First-principles data

Q: What does DFT-HSE06 give for InRbSe₆Sn₂ (P6₃/mcm)?
A: The calculated bandgap is 1.69 eV.

Task: estimate the DFT-HSE06 result for BaHf(BO3)2 (R-3c).
Answer: calculated bandgap 6.60 eV